| Crystal | Method | Remark | Thermodynamic threshold (T = 0 K) [eV] |
|---|---|---|---|
| the gas-phase dissociative ionization e⁻ + SnHBr → SnH⁺ + Br + 2 e⁻ | r2SCAN-D4//ωB97X-D3(BJ) | not checked against measurements | 10.85 |
| WSF2⁻ formation by electron attachment to gas-phase WSF3 with loss of a neutral fluorine atom | B2GP-PLYP-D3(BJ)//ωB97X-D3(BJ) | not checked against measurements | 3.29 |